Computed values

B$_2$NP(100) surface (Pmn2$_1$, no. 31) (slab thickness = 4.3 Å) was studied in PBEsol, where its VBM depth below vacuum equals 5.90 eV.
CdCu$_2$GeSeTe$_3$(010) surface (Cm, no. 8) (slab thickness = 4.3 Å) was studied in r2SCAN, where its VBM depth below vacuum equals 5.44 eV.
BaSb$_2$Zn$_2$(11-20) surface (P-3m1, no. 164) (slab thickness = 9.1 Å) was studied in PBEsol, where its VBM depth below vacuum equals 3.55 eV.
P$_{\mathrm{N}}$ in a sheet of AtHfN (1-in-8 replacement) was studied in HSE06 (remark: doubtful), where its VBM depth below vacuum equals 5.51 eV.
Within PBEsol, Pb$_3$S$_3$SeSn(11-20) surface (R3m, no. 160) (slab thickness = 6.3 Å) (remark: doubtful: the cell's symmetry or starting geometry may have kept it from a lower structure) is found to have a VBM depth below vacuum of 4.31 eV.
Within LDA, a 2D sheet of GaSe is found to have a VBM depth below vacuum of 5.84 eV.
Within HSE06, the (010) surface of FeAsSe (P21/c) (8.7 Å film) is found to have a VBM depth below vacuum of 4.63 eV.
The (100) surface of KAg2VO4 (I-42m) (14.5 Å film) was studied in r2SCAN+D3(BJ)-ATM, where its VBM depth below vacuum equals 5.39 eV.
The (110) surface of LiAlTe2 (I-42d) (15.7 Å film) was studied in LAK, where its VBM depth below vacuum equals 5.91 eV.
A (100)-cut slab of CsS$_3$V (slab thickness of about 10 Å, indexed in the ordered cell, S atoms nearest the surface replaced with Se) was studied in LDA, where its VBM depth below vacuum equals 4.57 eV.
Within HLE17, a 2D sheet of OSbSe (C2, no. 5) (3L) is found to have a VBM depth below vacuum of 6.41 eV.
Pb$_{\mathrm{Sn}}$ (next to 4 S and 2 Se) in a sheet of HfS$_3$Se$_3$Sn$_2$ (with 16.7% lead) was studied in r2SCAN, where its VBM depth below vacuum equals 6.38 eV.